DFT results

| formula | case | functional | remark | transition-state energy referenced to the reactants at infinite separation [eV] | activation barrier from the adsorbed state [eV] |
|---|---|---|---|---|---|
| dried amorphous SiO₂ with 1.4 × 10¹⁴ free OH/cm² and strained, exposed surface Si | reaction Hf(NMe2)4 → HfC4H12N2* + C2H6N* + C2H6N* (Hf(NMe2)4 = tetrakis(dimethylamido)hafnium) at a full inhibitor layer of butanethiol (bound by BuSH → C4H9S* + H*; 0.7 per nm²), in-plane cell area 1.45 nm² | HSE06-D3(BJ)//r2SCAN+rVV10 | not checked against measurements; an unconfirmed saddle; one patch of a glass that a learned potential made; the slab has a lower form | -1.11 | 1.05 |